{"compound": "GeTe", "space_group": "R3m", "system": "polar rhombohedral structure, in uniaxial strain normal to (11-20), lateral lattice held", "method": "r2SCAN", "remark": "past the first instability in r2SCAN", "bond distance r_Ge–Te (bond with the largest elongation, ε_tensile = 24%) [Å]": 3.837, "bond distance r_Ge–Te (bond with the largest elongation, ε_tensile = 27%) [Å]": 3.915, "bond distance r_Ge–Te (bond with the largest elongation, ε_tensile = 30%) [Å]": 4.000}